Simulation summary

crystal, symmetry, functional, result
Mg2Be3(PO4)3(OH), Ccc2, DFT-r2SCAN, mass per unit volume 2.43 g/cm³; cohesive energy per atom 5.56 eV per atom
orthorhombic Hf1 Ni1, Pnma, DFT-r2SCAN, mass per unit volume 12.32 g/cm³; energy above the lowest-energy combination of other phases 8 meV per atom; cohesive energy per atom 6.00 eV per atom; DOS(EF) 0.75 per eV per atom